CdMg2S4Zn [P3m1], Ga substituting for Cd (site 2 of 2), 1/6 substitution; LDA; calculated max. energy gap near EF 1.370 eV; calculated highest occupied to lowest unoccupied eigenvalue gap 0.000 eV